{"formula": "tetragonal (P42/nmc) HfO2 with Ca on 3.12% of the cation sites and compensating vacancies on 1.56% of the O sites", "case": "clamped to the polar phase's (001) plane at -3% biaxial strain, in its own lowest orientation, one quasi-random Hf31CaO63 cell", "xc": "r2SCAN+rVV10", "average effective coordination number of Ca": 6.6, "average first-shell bond length of Ca [Å]": 2.295, "average effective coordination number of Hf": 6.5, "average first-shell bond length of Hf [Å]": 2.118, "average effective coordination number of O": 3.3, "average first-shell bond length of O [Å]": 2.121}
{"formula": "antipolar orthorhombic (Pbca) Hf0.5Zr0.5O2 with Ca on 3.12% of the cation sites and compensating vacancies on 1.56% of the O sites", "case": "clamped to the polar phase's (111) plane at -3% biaxial strain, in its own lowest orientation, one quasi-random Zr16Hf15CaO63 cell", "xc": "r2SCAN+rVV10", "average effective coordination number of Ca": 5.8, "average first-shell bond length of Ca [Å]": 2.273, "average effective coordination number of Hf": 6.7, "average first-shell bond length of Hf [Å]": 2.107, "average effective coordination number of Zr": 6.7, "average first-shell bond length of Zr [Å]": 2.127}